{"formula": "Si0.5Ge0.5(100)-(2×1), with one H on each dimer atom", "case": "In atom (in C2H6In; bonded to 2 C, and to Si of the surface) of the adsorbed product of the step Si-H* + InMe3 → Si-InMe2* + CH4, coverage 0.82 per nm²", "xc": "r2SCAN+rVV10", "remark": "one random arrangement of the alloy; the product may have lower forms", "In-C bond length (min) [Å]": 2.16, "maximum bond distance r_max(In–C) [Å]": 2.17, "indium–silicon bond distance to the surface [Å]": 2.61, "z coordinate relative to the highest non-hydrogen atom of the slab without adsorbate [Å]": 2.0}